Calculated properties

With DFT-HSE06, we obtain for Co3Si [Pm-3m] a C44 of 134.7 GPa, a maximum spin magnetic moment on a single atom of 1.776 μB and a Poisson's ratio (Hill) of 0.295. Calculations on AuVZr2 [#123] with MACE-MPA-0 (machine-learned potential) yield a C44 of 38.96 GPa, a Poisson's ratio (Hill) of 0.351, a vL (polycrystal) of 3.805 km s⁻¹, a shear sound speed (polycrystalline) of 1.821 km s⁻¹ and an elastic Debye temperature θD of 227.7 K. With MACE-MPA-0 (machine-learned potential), we obtain for CaAuGa6 [P4/mmm] a C44 of 24.57 GPa, a Poisson's ratio (Hill) of 0.347, a vL (polycrystal) of 3.433 km s⁻¹, a shear sound speed (polycrystalline) of 1.662 km s⁻¹ and an elastic Debye temperature θD of 203.2 K. Calculations on HfLi2Br6 [#162] with MACE-MPA-0+D3(BJ) (machine-learned potential) yield a C44 of 4.93 GPa and a Poisson's ratio (Hill) of 0.249. Calculations on AlWNb2 [#123] with PET-MAD-S 1.6 (machine-learned potential) yield a C44 of 72.57 GPa, a Poisson's ratio (Hill) of 0.316, a vL (polycrystal) of 5.099 km s⁻¹, a shear sound speed (polycrystalline) of 2.645 km s⁻¹ and an elastic Debye temperature θD of 343.7 K. With SevenNet-l3i5 (machine-learned potential), we obtain for Pd12In2AlGa [I4/mmm] a C44 of 65.12 GPa, a Poisson's ratio (Hill) of 0.364, a vL (polycrystal) of 4.539 km s⁻¹, a shear sound speed (polycrystalline) of 2.099 km s⁻¹ and an elastic Debye temperature θD of 280.6 K. Calculations on Zn4Co5Ta [#123] with MACE-MPA-0 (machine-learned potential) (remark: doubtful: the cell is unstable against strain in DFT) yield a C44 of 95.49 GPa and a Poisson's ratio (Hill) of 0.338. Calculations on ordered Cd0.125Hg0.875S0.625Se0.375 [#156] with SevenNet-0 (machine-learned potential) yield a C44 of 9.40 GPa, a Poisson's ratio (Hill) of 0.382, a vL (polycrystal) of 2.957 km s⁻¹, a shear sound speed (polycrystalline) of 1.293 km s⁻¹ and an elastic Debye temperature θD of 142.5 K. Calculations on HfBaSb2O8 [#164] with MACE-MPA-0+D3(BJ) (machine-learned potential) yield a C44 of 11.04 GPa, a Poisson's ratio (Hill) of 0.376, a vL (polycrystal) of 4.079 km s⁻¹, a shear sound speed (polycrystalline) of 1.817 km s⁻¹ and an elastic Debye temperature θD of 233.2 K. Calculations on ZnCdCaSi2 [#119] with MACE-MPA-0 (machine-learned potential) yield a C44 of 16.50 GPa, a Poisson's ratio (Hill) of 0.329, a vL (polycrystal) of 4.354 km s⁻¹, a shear sound speed (polycrystalline) of 2.200 km s⁻¹ and an elastic Debye temperature θD of 270.3 K. With MACE-MPA-0 (machine-learned potential), we obtain for K2HfTaO6 [P4/mmm] a C44 of 66.43 GPa, a Poisson's ratio (Hill) of 0.267, a vL (polycrystal) of 6.348 km s⁻¹, a shear sound speed (polycrystalline) of 3.577 km s⁻¹ and an elastic Debye temperature θD of 493.4 K. With PET-OMat-S (machine-learned potential), we obtain for Pb2CaNBi [#123] a C44 of 22.16 GPa, a Poisson's ratio (Hill) of 0.341, a vL (polycrystal) of 2.966 km s⁻¹, a shear sound speed (polycrystalline) of 1.457 km s⁻¹ and an elastic Debye temperature θD of 164.5 K. Calculations on Mo2Ta2Nb3 [#166] (in the Nb3Ru2Mo2 lattice) with PET-OMAD-S (machine-learned potential) yield a C44 of 74.79 GPa, a Poisson's ratio (Hill) of 0.382, a vL (polycrystal) of 5.145 km s⁻¹, a shear sound speed (polycrystalline) of 2.245 km s⁻¹ and an elastic Debye temperature θD of 302.1 K. Calculations on NaLaTi2O6 [P4/mmm] with SevenNet-0 (machine-learned potential) yield a C44 of 72.64 GPa, a Poisson's ratio (Hill) of 0.292, a vL (polycrystal) of 7.615 km s⁻¹, a shear sound speed (polycrystalline) of 4.126 km s⁻¹ and an elastic Debye temperature θD of 599.2 K. Calculations on Tl4RhLaSi2 [#123] with DFT-r2SCAN yield a C44 of 19.95 GPa and a Poisson's ratio (Hill) of 0.402. Calculations on Mo5Ta3 [#155] with EAM (force field) yield a C44 of 104.3 GPa, a Poisson's ratio (Hill) of 0.325, a vL (polycrystal) of 5.102 km s⁻¹, a shear sound speed (polycrystalline) of 2.599 km s⁻¹ and an elastic Debye temperature θD of 336.3 K.